{"compound": "AgCu3Pt6W2", "space_group": "I4mm, tetragonal", "method": "DFT (PBEsol)", "heat of formation [eV/atom]": -0.19}
{"compound": "MoSi3C4", "space_group": "Pmm2, orthorhombic", "method": "r2SCAN+SOC", "heat of formation [eV/atom]": 0.05}
{"compound": "PdScP", "space_group": "P-62m, hexagonal", "method": "HSE06 hybrid DFT", "remark": "doubtful: it includes the strain energy of another functional's geometry", "heat of formation [eV/atom]": -1.44}
{"compound": "Cd3Mg2STe4", "space_group": "Imm2, orthorhombic", "method": "PBEsol+D3(BJ)", "remark": "doubtful: it includes the strain energy of another functional's geometry", "heat of formation [eV/atom]": -0.52}
{"compound": "Ru2CuAl3", "space_group": "Pmma", "method": "DFT (PBEsol)", "heat of formation [eV/atom]": -0.55}
{"compound": "Ge2Sb3O10", "space_group": "C2/m", "method": "r2SCAN meta-GGA", "heat of formation [eV/atom]": -1.45}
{"compound": "LaIrZn", "space_group": "P-62m", "method": "optB88-vdW", "remark": "doubtful: it includes the strain energy of another functional's geometry", "heat of formation [eV/atom]": -0.71}
{"compound": "Ru3VTe6", "space_group": "R-3, rhombohedral", "method": "HSE06 hybrid DFT", "heat of formation [eV/atom]": -0.39}
{"compound": "Ta5Nb3N8", "space_group": "Amm2", "method": "r2SCAN meta-GGA", "heat of formation [eV/atom]": -1.27}
{"compound": "GaIn3Te10", "space_group": "Cm, monoclinic", "method": "BEEF-vdW", "remark": "doubtful: it includes the strain energy of another functional's geometry", "heat of formation [eV/atom]": -0.21}
{"compound": "NiPtRhW", "space_group": "I-4m2, tetragonal", "method": "DFT (PBEsol)", "heat of formation [eV/atom]": -0.28}
{"compound": "ReMoS4", "space_group": "Cm, monoclinic", "system": "ultrathin sheet, 1 layer", "method": "vdW-DF2", "remark": "doubtful: it includes the strain energy of another functional's geometry", "heat of formation [eV/atom]": -0.54}
{"compound": "PdPtZrMg", "space_group": "F-43m, cubic", "method": "DFT (PBEsol)", "heat of formation [eV/atom]": -0.84}
{"compound": "Cu2Ag2Ba2SeS3", "space_group": "Cm, monoclinic", "method": "r2SCAN meta-GGA", "heat of formation [eV/atom]": -1.07}
{"compound": "In2BaPo4", "space_group": "I422, tetragonal", "method": "r2SCAN meta-GGA", "heat of formation [eV/atom]": -0.78}
{"compound": "AlCd2CuSe4", "space_group": "I-4, tetragonal", "method": "DFT (PBEsol)", "heat of formation [eV/atom]": -0.57}
{"compound": "Mg3RhCu2In3", "space_group": "P-62m", "method": "BLYP", "remark": "doubtful: it includes the strain energy of another functional's geometry", "heat of formation [eV/atom]": -0.13}
{"compound": "Zn4Pd2Pt3", "space_group": "P-3m1, trigonal", "method": "r2SCAN meta-GGA", "heat of formation [eV/atom]": -0.54}
{"compound": "CdMgCs2SbAs", "space_group": "I2_12_12_1, orthorhombic", "method": "PET-OMat-S (machine-learned potential)", "heat of formation [eV/atom]": -0.51}
{"compound": "Ga2Nb5TaN2", "space_group": "Amm2, orthorhombic", "method": "r2SCAN meta-GGA", "heat of formation [eV/atom]": -0.80}
{"compound": "SnPt2SrAs", "space_group": "P2_1/m, monoclinic", "method": "DFT-LDA", "remark": "doubtful: it includes the strain energy of another functional's geometry", "heat of formation [eV/atom]": -0.77}
{"compound": "GaAgCa2N", "space_group": "P2_1/m, monoclinic", "method": "r2SCAN meta-GGA", "heat of formation [eV/atom]": -0.62}
{"compound": "alpha-AgMgSb", "method": "r2SCAN+D3(BJ)-ATM+SOC", "remark": "doubtful: it includes the strain energy of another functional's geometry", "heat of formation [eV/atom]": -0.26}
{"compound": "Al5Ti", "space_group": "C2/m, monoclinic", "method": "HSE06 hybrid DFT", "remark": "doubtful: it includes the strain energy of another functional's geometry", "heat of formation [eV/atom]": -0.15}